YAu2Sn2 (P21/m) / r²SCAN / nearest neighbours (Au–Sn) 2.73 Å / nearest neighbours (Y–Au) 2.94 Å
C18H15ClN2O2 (P-1) / r²SCAN+rVV10 / nearest neighbours (H–N) 1.02 Å / nearest neighbours (C–H) 1.08 Å / nearest neighbours (C–O) 1.22 Å / nearest neighbours (C–N) 1.34 Å / nearest neighbours (C–C) 1.38 Å / nearest neighbours (C–Cl) 1.73 Å